At the optB88-vdW//rev-vdW-DF2 level, the reaction Ru(C2H5)Cp(CO)2* → Ru(C2H5)(CO)2* + (Cp)* on Ru(10-15) precovered with 1.8 (Cp) per nm² (supercell area of 1.69 nm²) (remark: the same calculation in rev-vdW-DF2 missed its lab check on clean surfaces' barriers; the barrier may be far too high, as the path may not begin at the reactant's lowest pose; DFT didn't follow the whole path; it binds differently on the clean surface; the clean surface's value is doubtful) shows an ETS(covered) − ETS(clean), both relative to the gas phase of 1.00 eV.

According to rev-vdW-DF2, the reaction Si2H6* → SiH3SiH2* + H* on Si-terminated IrSi(011) (axes b < a < c) precovered with 2.5 CH2CHCH2 per nm² (1.57 nm² cell) (remark: this method missed its lab check on clean surfaces' barriers; the saddle has no imaginary mode on a rigid slab; the saddle is mainly another motion than the bond's breaking; it binds differently on the clean surface) has an ETS(covered) − ETS(clean), both relative to the gas phase of 0.05 eV.

At the r2SCAN+rVV10//rev-vdW-DF2 level, splitting of AlH₃(N(CH₃)₃)* into AlH₃* and N(CH₃)₃* on the Rh(111) surface precovered with 11.9 Al per nm² (supercell area of 1.01 nm²) (remark: the same calculation in rev-vdW-DF2 missed its lab check on clean surfaces' barriers; the barrier may be too high, as the path starts above the reactants' lowest state; the saddle has no imaginary mode on a rigid slab; the surface itself rearranges; the layer rearranges into a higher form than its reference, and a lower one may exist; the search may have missed a lower arrangement of the layer; the clean surface was searched harder than the layer; the saddle is mainly another motion than the bond's breaking; the slab's lower magnetic state isn't used; further bonds break past the saddle) shows an ETS(covered) − ETS(clean), both relative to the gas phase of 1.20 eV.

At the r2SCAN+rVV10//rev-vdW-DF2 level, the reaction Mo((CH3)3CN)2Cl2* + H* → Mo((CH3)3CN)2Cl* + HCl* on Mo(110) precovered with 11.4 H per nm² (supercell area of 1.75 nm²) (remark: the same calculation in rev-vdW-DF2 missed its lab check on clean surfaces' barriers; the clean surface was searched harder than the layer; only an estimate, as no saddle converged; the clean surface's cell may differ in width; the clean surface's value is doubtful) shows an ETS(covered) − ETS(clean), both relative to the gas phase of 1.90 eV.

At the r2SCAN+rVV10//rev-vdW-DF2 level, the reaction SiHCl3* → SiCl3* + H* on Si-terminated CoSi2(111) precovered with 1.3 iPr-amd per nm² (1.49 nm² cell, iPr-amd: N,N'-diisopropylacetamidinate) (remark: the same calculation in rev-vdW-DF2 missed its lab check on clean surfaces' barriers; the clean surface's cell may differ in width) shows an ETS(covered) − ETS(clean), both relative to the gas phase of 0.21 eV.

According to optB88-vdW//rev-vdW-DF2, the reaction Si2Cl6* → 2 SiCl3* on Co/Si-terminated CoSi(100) precovered with 1.9 (Cp) per nm² (1.56 nm² cell) (remark: the same calculation in rev-vdW-DF2 missed its lab check on clean surfaces' barriers; the barrier may be far too high, as the path may not begin at the reactant's lowest pose; the clean surface's value is doubtful; the clean surface's cell may differ in width) has an ETS(covered) − ETS(clean), both relative to the gas phase of 0.87 eV.

According to RPBE//rev-vdW-DF2, Rh(CH₂CHCH₂)(CO)₂* scission to Rh(CH₂CCH₂)(CO)₂* + H* on Si-terminated RhSi (011) (MnP structure type, axis convention b < a < c) precovered by 7.6 I nm⁻² (supercell area of 1.58 nm²) (remark: it binds differently on the clean surface) has an ETS(covered) − ETS(clean), both relative to the gas phase of 2.91 eV.

According to RPBE//rev-vdW-DF2, the reaction Ir(C2H4)2(Cp)* + O* → Ir(cyclo[CCHCHCHCH])(C2H4)2* + OH* on Ir(111) precovered with 7.4 O per nm² (supercell area of 1.61 nm²) (remark: the clean surface was searched harder than the layer; the clean surface's cell may differ in width) has an ETS(covered) − ETS(clean), both relative to the gas phase of 0.81 eV.

According to r2SCAN+rVV10//rev-vdW-DF2, adsorbed MoF₅ reacting with adsorbed Si to give adsorbed MoF₄ plus adsorbed SiF on the Si-terminated (112) surface of tetragonal MoSi₂ precovered with 16.9 Si per nm² (supercell area of 1.24 nm²) (remark: the same calculation in rev-vdW-DF2 missed its lab check on clean surfaces' barriers; the layer has a lower arrangement that the search missed; the surface itself rearranges; the layer rearranges into a lower form than its reference; the clean surface was searched harder than the layer) has an ETS(covered) − ETS(clean), both relative to the gas phase of 0.91 eV.

According to r2SCAN+rVV10//rev-vdW-DF2, Si₂Cl₆* → SiCl₂SiCl₃* + Cl* on Br-precovered, Si-terminated Mo₃Si(110) (5.9 Br/nm²) (supercell area of 1.35 nm²) (remark: the same calculation in rev-vdW-DF2 missed its lab check on clean surfaces' barriers; DFT didn't follow the whole path; it binds differently on the clean surface; the clean surface's value is doubtful) has an ETS(covered) − ETS(clean), both relative to the gas phase of 1.53 eV.

At the optB88-vdW//rev-vdW-DF2 level, the surface reaction HCl(a) → Cl(a) + H(a) over Si-terminated NbSi₂(101̄2) precovered by Cl at 5.2 per nm² (supercell area of 1.53 nm²) (remark: the same calculation in rev-vdW-DF2 missed its lab check on clean surfaces' barriers; the clean surface's value is doubtful) shows an ETS(covered) − ETS(clean), both relative to the gas phase of 0.15 eV.

At the RPBE//rev-vdW-DF2 level, the reaction AlH(CH3)2* → AlH(CH3)* + CH3* on Al/Sc-terminated Al3Sc(111) precovered with 10.3 Sc per nm² (1.16 nm² cell) (remark: the program warned about an electronic state; the clean surface's value is doubtful; further bonds break past the saddle) shows an ETS(covered) − ETS(clean), both relative to the gas phase of -1.13 eV.

At the r2SCAN+rVV10//rev-vdW-DF2 level, ligand elimination from Al(N(CH₃)₂)3* to Al(N(CH₃)₂)2* + N(CH₃)₂* on the CO-covered (8.5 per nm²) Al/Ni-terminated (110) face of NiAl (supercell area of 1.64 nm²) (remark: the same calculation in rev-vdW-DF2 missed its lab check on clean surfaces' barriers; the surface itself rearranges; it binds differently on the clean surface) shows an ETS(covered) − ETS(clean), both relative to the gas phase of 2.36 eV.

At the optB88-vdW//rev-vdW-DF2 level, the surface reaction SiH₃N(CH₃)₂(ad) → SiH₂N(CH₃)₂(ad) + H(ad) on the Si termination of C54-TiSi₂(111) in the presence of 10.3 preadsorbed Cl atoms per nm² (supercell area of 1.36 nm²) (remark: the same calculation in rev-vdW-DF2 missed its lab check on clean surfaces' barriers; the layer has a lower arrangement that the search missed; the surface itself rearranges; counts from the reactant's rearranged layer; the top may be too high, as its layer is in a higher form than the reactant's; may include a further rebuilding of the surface; it binds differently on the clean surface) shows an ETS(covered) − ETS(clean), both relative to the gas phase of 2.01 eV.

At the RPBE//rev-vdW-DF2 level, AlCl₃* → AlCl₂* + Cl* on Al/Ir-terminated IrAl(110) with 2.9 preadsorbed CH₂CHCH₂ per nm² (supercell area of 1.02 nm²) (remark: the saddle has no imaginary mode on a rigid slab; the clean surface's value is doubtful) shows an ETS(covered) − ETS(clean), both relative to the gas phase of 0.32 eV.